crystal; symmetry; case; method; result
hexagonal BiBa; P-62m; -; r2SCAN+rVV10; "density 6.41 g/cc; decomposition energy ΔE_d (compound minus competing phases) 14 meV atom⁻¹; E_coh 3.48 eV per atom"
rhombohedral CrCoO3; R-3; temperature: 300; Boltzmann equation in r2SCAN; "average relative linewidth ⟨Γ/ω⟩ at 300 K from the r2SCAN phonon Boltzmann equation 0.40 %; relative coherence contribution to the lattice thermal conductivity at 300 K (BTE, r2SCAN) 0.28 %"
Au2SbAsTe2; Cc; temperature: 300; Boltzmann equation in r2SCAN+rVV10; "κ_l,avg (300 K, phonon BTE, r2SCAN) 2.52 W/(m K); lowest directional κ_L at 300 K (r2SCAN, phonon BTE) 1.37 W/(m K); max/min LTC anisotropy at 300 K (DFT-r2SCAN + BTE) 2.45; average relative linewidth ⟨Γ/ω⟩ at 300 K from the r2SCAN phonon Boltzmann equation 1.13 %; relative coherence contribution to the lattice thermal conductivity at 300 K (BTE, r2SCAN) 2.14 %"
rhombohedral In3Au2Cs; R-3m; -; r2SCAN; atomic volume 30.8 A^3/atom